| Crystal | Symmetry | System | Functional | Remark | Theoretical E_gap [eV] | lab value |
|---|---|---|---|---|---|---|
| α-quartz SiO₂(0001) surface | P3₂21, trigonal | 9.1 Å thick | vdW-DF-cx | - | 3.71 | bulk SiO2 (hexagonal, P3121): band gap 8.9 eV (direct) |
| Co₂Fe₃ | - | (0001)-oriented film, film thickness ~8 Å, {111}-oriented with respect to the parent cubic axes | DFT (LDA) | - | 0.00 | - |
| In2AlP3 | Cc | (010) surface, 10.5 Å film | DFT-PBEsol | - | 1.48 | - |
| Cs2NbSbO6 | Fm-3m | - | DFT (LDA) | - | 1.57 | - |
| w-BN | P63mc | (11-20) surface, 3.8 Å film | HSE06@PBE | - | 3.57 | bulk BN (adamantine): band gap 6.5 eV (300 K) |
| CuRhCs₄C₄ | P3̄m1, trigonal | - | DFT-PBEsol | - | 0.99 | - |
| BiInAg₉Au | Amm2, orthorhombic | - | DFT-PBE | - | 0.00 | - |
| TiWO₄(100) surface | Cmmm, orthorhombic | 13.3 Å thick | DFT-r2SCAN | - | 0.00 | - |
| AlInAs₂ | P3m1, trigonal | - | DFT-r2SCAN | - | 1.08 | - |
| Al₂NiPt(110) surface | Pmmm, orthorhombic | 4.2 Å thick | DFT-PBE | - | 0.00 | - |
| SrF₂ | - | (110)-oriented film, approximately 8 Å thick, with Pb on the outermost Sr sites | HSE06@PBE | - | 5.72 | - |
| Ge2Bi2Te5 | Cm | - | mBJ | doubtful | 0.35 | - |